Formula	Symmetry	Case	Functional	Remark	Surface energy [J m-2]
(010) ordered Hf0.25Zr0.5Ti0.25O2 surface	#44	10.1 Å film	DFT (PBEsol)	doubtful: a label or description may not fit the structure that was computed	1.07
V2W7	P-3m1	(10-10) surface, 15.2 Å film	DFT (PBEsol)	-	3.74
Co2Pt	I4/mmm	(110) surface, 5.6 Å film	HSE06 hybrid DFT	doubtful: it includes the strain energy of another functional's geometry	1.70
(11-20) InNiO3 surface	#161	10.4 Å film	PET-OMat-S (machine-learned potential)	-	1.06